Calculated properties

r2SCAN run on CsSc3ReRuSn (I4/mmm) finished: formation energy per atom = -0.3 eV per atom
r2SCAN run on cubic Mn₃InB (Pm3̄m, No. 221) finished: formation energy per atom = -0.2 eV per atom
r2SCAN+D4 run on LiUO3Cl (Imma) finished: formation energy per atom = -2.8 eV per atom
r2SCAN run on tetragonal Co₉Ga₈Sb₂ (P4/mmm, No. 123) finished: formation energy per atom = -0.1 eV per atom
r2SCANh run on tetragonal Sr₂FeTiO₆ (P4/mmm, No. 123) finished: formation energy per atom = -2.9 eV per atom
r2SCAN run on ZrFe3 (R-3m) finished: formation energy per atom = -0.1 eV per atom
r2SCAN run on tetragonal Sr₂Ho₃Ir₄Si₁₀ (P4/mbm, No. 127) finished: formation energy per atom = -0.8 eV per atom
r2SCAN+rVV10 run on orthorhombic Ba₃Si (Cmcm, No. 63) finished: formation energy per atom = -0.3 eV per atom
r2SCAN+rVV10 run on cubic Sc₃₂RuBi₁₅Sb₁₆ (Pm3̄m, No. 221) finished: formation energy per atom = -0.9 eV per atom
r2SCAN+rVV10 run on orthorhombic Cd₃ZnO₄ (Pmn2₁, No. 31) finished: formation energy per atom = -1.4 eV per atom
r2SCAN run on rhombohedral MgThN₂ (R3̄m, No. 166) finished: formation energy per atom = -1.3 eV per atom
r2SCAN run on hexagonal GdBeGe (P6₃/mmc, No. 194) finished: formation energy per atom = -0.7 eV per atom
vdW-DF3-opt2 run on monoclinic MgMoS₄ (C2/m, No. 12) finished: formation energy per atom = -0.7 eV per atom
r2SCAN run on triclinic MnReO₅ (P1̄, No. 2) finished: formation energy per atom = -1.8 eV per atom
r2SCAN run on PbIn2O5 (Cmcm) finished: formation energy per atom = -1.5 eV per atom
r2SCAN+rVV10 run on orthorhombic KZr₂Se₄ (Cmcm, No. 63) finished: formation energy per atom = -1.6 eV per atom
r2SCAN+rVV10 run on SbAsTe3 (P31c) finished: formation energy per atom = 0.0 eV per atom
r2SCAN run on tetragonal Mo₂OsB₂ (P4/mbm, No. 127) finished: formation energy per atom = -0.3 eV per atom
r2SCAN run on AlB2-type scandium diboride finished: formation energy per atom = -0.9 eV per atom; vs experiment: formation enthalpy = -307 kJ/mol (AlB2 type, solution calorimetry)
HSE06 run on BaSr3Ti2O8 (P4mm) finished: formation energy per atom = -3.1 eV per atom
r2SCAN+rVV10 run on orthorhombic In₃PS₃ (Pmn2₁, No. 31) finished: formation energy per atom = -0.6 eV per atom
r2SCAN run on orthorhombic Tl₂SrO₄ (Pnma, No. 62) finished: formation energy per atom = -1.5 eV per atom
r2SCAN run on Ruddlesden–Popper KLaTiO₄ finished: formation energy per atom = -3.3 eV per atom
r2SCANh run on monoclinic TlAg₄₇S₂₄ (Pm, No. 6) finished: formation energy per atom = -0.2 eV per atom
r2SCAN+rVV10 run on monoclinic PbNbO₃F (P2₁/c, No. 14) finished: formation energy per atom = -2.6 eV per atom
r2SCAN run on Ti5CuSb3 (P63/mcm) finished: formation energy per atom = -0.5 eV per atom
r2SCAN+rVV10 run on tetragonal NaAlGeTe₄ (I4̄, No. 82) finished: formation energy per atom = -0.4 eV per atom
PBEsol run on Sc6Ta5Re3N16 (Amm2) finished: formation energy per atom = -1.5 eV per atom
r2SCAN run on monoclinic Sr₂LaV₂O₇ (C2/m, No. 12) finished: formation energy per atom = -3.2 eV per atom
r2SCAN+rVV10 run on Sr2MgO2Te (P4/mmm) finished: formation energy per atom = -2.6 eV per atom
PBEsol run on rhombohedral Sc₅Ta₆N₁₂ (R3̄m, No. 166) finished: formation energy per atom = -1.7 eV per atom
r2SCAN+rVV10 run on monoclinic GaP₄N₇ (C2/c, No. 15) finished: formation energy per atom = -0.4 eV per atom